Q: What does PBEsol give for Li5Mg2In2Al (No. 166)?
A: The magnetic moment is 0.00 μ_B/atom.

Task: estimate the HSE06 result for Li2GaBO4 (I-4).
Answer: calculated band gap 6.58 eV